First-principles data

We ran r²SCAN ΔSCF on r²SCAN+rVV10 geometries on a surface Mg atom (bonded to 5 O, and to Cl of the adsorbate; 0.1 Å above the adsorbate-free surface's top heavy atom; one of 3 alike) beside intact adsorbed Si2Cl6 on bare MgO (100) substrate (surface coverage 0.71 nm⁻²) (remark: its lab check passed, but had no case like this; its calibration, in a metal, may not carry over; a bond of the surface opens) and found that its magnesium 2p3/2 ionisation energy referred to the adsorbate-free surface's vacuum level after calibration against a single measured line is 53.91 eV.